InAlSb2 (space group P3m1), +2.4% biaxial strain in the (0001) plane, other dimensions held / hybrid DFT (HSE06) / calculated smallest direct gap 0.487 eV
SnGe3Se4 (space group Pm), +2% uniaxial strain along [100] / HSE06@PBE / calculated smallest direct gap 1.430 eV